Calculated properties

P42/mnm TiO2(110) on P42/m PdS(110) was studied in r2SCAN+rVV10 with HSE06 band edges, where its valence-band offset (TiO₂ minus PdS) equals -2.20 eV and its conduction-band offset (TiO₂ minus PdS) equals 0.29 eV.
cubic NbFeSb(110) on top of orthorhombic Ca₂Si(011) was studied in r2SCAN+rVV10 with HSE06 band edges, where its valence-band offset (NbFeSb minus Ca₂Si) equals -0.46 eV and its conduction-band offset (NbFeSb minus Ca₂Si) equals 0.12 eV.
Within r2SCAN+rVV10, cubic CuI(110) on top of cubic CdS(110) (remark: not checked against measurements) is found to have a valence-band offset (CuI minus CdS) of 1.62 eV and a conduction-band offset (CuI minus CdS) of 1.64 eV.
Within r2SCAN+rVV10 with HSE06 band edges, R-3m LaCuO2(01-12) on P-4m2 AlGaAs2(001) [zincblende (100)] is found to have a valence-band offset (LaCuO₂ minus AlGaAs₂) of -1.37 eV and a conduction-band offset (LaCuO₂ minus AlGaAs₂) of 0.69 eV.